## Ba₄SnP (space group #123)
DFT-r2SCAN results
average Bader volume of Ba: 35.0 Å^3
average Bader volume of Sn: 71.6 Å^3
average Bader volume of P: 47.3 Å^3

## CaAgGe (space group #44)
DFT-r2SCAN results
average Bader volume of Ca: 14.0 Å^3
average Bader volume of Ag: 24.6 Å^3
average Bader volume of Ge: 25.4 Å^3

## half-Heusler MnPtSn (space group F-43m)
DFT-r2SCAN results
average Bader volume of Mn: 13.3 Å^3
average Bader volume of Pt: 25.5 Å^3
average Bader volume of Sn: 21.0 Å^3

## Sr5Si3 (space group I4/mcm)
DFT-r2SCAN results
average Bader volume of Sr: 23.4 Å^3
average Bader volume of Si: 47.2 Å^3

## Rh₃B (space group #44)
DFT-r2SCAN results
average Bader volume of Rh: 14.2 Å^3
average Bader volume of B: 6.1 Å^3

## SrAgAsO₄ (space group #74)
DFT-r2SCAN results
average Bader volume of Ag: 18.7 Å^3
average Bader volume of Sr: 16.6 Å^3
average Bader volume of As: 7.9 Å^3
average Bader volume of O: 14.9 Å^3

## CrRh₄Zn₃ (space group #47)
DFT-r2SCAN results
average Bader volume of Cr: 9.7 Å^3
average Bader volume of Rh: 16.4 Å^3
average Bader volume of Zn: 10.6 Å^3

## FeGe (space group #62)
DFT-r2SCAN results
average Bader volume of Fe: 11.7 Å^3
average Bader volume of Ge: 15.9 Å^3

## K₃HoSi₂O₇ (space group #193)
DFT-r2SCAN results
average Bader volume of K: 19.4 Å^3
average Bader volume of Ho: 13.3 Å^3
average Bader volume of Si: 2.8 Å^3
average Bader volume of O: 16.9 Å^3

## Ba₂PbPaS₆ (space group #14)
r2SCAN+rVV10 results
average Bader volume of Ba: 27.2 Å^3
average Bader volume of Pb: 21.0 Å^3
average Bader volume of Pa: 18.5 Å^3
average Bader volume of S: 31.0 Å^3

## Ca₂Zn₃Ga₂ (space group #12)
DFT-r2SCAN results
average Bader volume of Ca: 14.6 Å^3
average Bader volume of Zn: 20.2 Å^3
average Bader volume of Ga: 24.9 Å^3

## Zr2Fe3Cu (space group P63/mmc)
DFT-r2SCAN results
average Bader volume of Zr: 14.7 Å^3
average Bader volume of Fe: 14.8 Å^3
average Bader volume of Cu: 14.9 Å^3